Calculated properties

1. strontium orthotellurate (P2$_1$/c): perturbation theory for the dielectric response (r²SCAN) electronic permittivity behind the polarons 3.40
2. orthorhombic copper zinc silicon sulfide: r²SCAN electronic permittivity behind the polarons 6.69, static permittivity behind the polarons 8.8, mean energy of the longitudinal polar phonons 40 meV
3. Mg$_2$Si$_2$As$_3$P (C2): r²SCAN electronic permittivity behind the polarons 8.46, static permittivity behind the polarons 10.7, mean energy of the longitudinal polar phonons 47 meV
4. AgNaO (I4/mmm): r²SCAN electronic permittivity behind the polarons 4.30, static permittivity behind the polarons 6.1, mean energy of the longitudinal polar phonons 46 meV
5. Au(SeO3)Br (P-1): perturbation theory for the dielectric response (r²SCAN) electronic permittivity behind the polarons 5.02
6. Mg3Nb6O11 (P-3m1): r²SCAN electronic permittivity behind the polarons 6.80, static permittivity behind the polarons 12.9, mean energy of the longitudinal polar phonons 76 meV
7. chalcopyrite-type CuPN$_2$: perturbation theory for the dielectric response (r²SCAN) electronic permittivity behind the polarons 6.09
8. AlZnBS$_4$ (I-4): r²SCAN electronic permittivity behind the polarons 5.15, static permittivity behind the polarons 7.7, mean energy of the longitudinal polar phonons 46 meV
9. AgSbTeO$_6$ (P-31c): r²SCAN electronic permittivity behind the polarons 4.05, static permittivity behind the polarons 8.8, mean energy of the longitudinal polar phonons 48 meV